First-principles data

| Formula | Case | Functional | Remark | Stable charge state q for EF = EV (Si) [e] | q at EF = E_CBM of Si [e] |
|---|---|---|---|---|---|
| interstitial H near the Si(110)/SiO2 interface | 4.4 Å into the amorphous SiO2 from interface 1, bonded to 1 O at charge +1, bonded to 1 Si at charge -1 | r²SCAN | one site in one model; shallow levels aren't counted; its rebonding leaves an atom further out short of a bond; its depth differs with its charge | 1 | -1 |